Calculations on monolayer WSe2 on Sc(10-10) with r²SCAN+rVV10 with HSE06 band edges (remark: the sheet didn't stay whole; this method failed a lab check: a barrier's change between two contacts, against spectra) yield an electron barrier of 0.830 eV and a hole barrier of 0.919 eV.

With r²SCAN+rVV10 with HSE06 band edges, we obtain for Ir(001) on YTaO4(010) (M′-fergusonite structure) an electron barrier of 1.57 eV.

Calculations on NbAs(001) (I4$_{1}$md) on Ge(111) (Fd-3m) with r²SCAN+rVV10 with HSE06 band edges (remark: this method failed a lab check: a barrier's change between two metals on one substrate) yield an electron barrier of 0.302 eV and a hole barrier of 0.369 eV.

Calculations on Ru(10-11) (P6$_{3}$/mmc) on C(100) (Fd-3m), lattice match 4 with r²SCAN+rVV10 with HSE06 band edges (remark: this method failed a lab check: a barrier's change between two metals on one substrate) yield an electron barrier of 4.39 eV and a hole barrier of 0.914 eV.

Calculations on ZrSi$_{2}$(001) (Cmcm) on BN(110) (F-43m) with r²SCAN+rVV10 with HSE06 band edges (remark: this method failed a lab check: a barrier's change between two metals on one substrate) yield an electron barrier of 3.19 eV and a hole barrier of 2.60 eV.

With r²SCAN+rVV10 with HSE06 band edges, we obtain for a Pt(110) contact to single-layer antimonene (remark: the sheet didn't stay whole; this method failed a lab check: a barrier's change between two contacts, against spectra) an electron barrier of 0.823 eV and a hole barrier of 0.646 eV.

Calculations on TiN/CdSe(000-1) with r²SCAN with HSE06 band edges (remark: this method failed a lab check: a barrier's change between two contacts on one III–V crystal; this method failed a lab check: a barrier's change between two nitrides or other such compounds on Si or Ge) yield an electron barrier of 0.663 eV and a hole barrier of 0.752 eV.

Calculations on W(110) (Im-3m) on MgF$_{2}$(100) (P4$_{2}$/mnm) with r²SCAN+rVV10 with HSE06 band edges (remark: this method failed a lab check: a barrier's change between two metals on one substrate) yield an electron barrier of 2.80 eV and a hole barrier of 6.83 eV.